Compound	Symmetry	Theory	Formation energy per atom [eV per atom]
In1 N1 Ti2	R-3m, no. 166	GGA-PBEsol	-1.2